First-principles data

A sheet of HfTaSe2Te2 (Pm) (2 layers) was studied in GGA-PBE, where its calculated electronic band gap equals 0.00 eV. ordered AlAs₀.₇₅Sb₀.₂₅ (#8) was studied in HSE06@PBE, where its calculated electronic band gap equals 1.62 eV. Within TPSS, Nb₂Y₃La₃O₁₄ (#6) is found to have a calculated electronic band gap of 3.05 eV. The (0001) surface of β-Si3N4 (P63/m) (5.8 Å film) was studied in LDA, where its calculated electronic band gap equals 2.31 eV. Experimentally, bulk Si3N4 (amorphous) has a band gap of 5.0 eV (approximate value).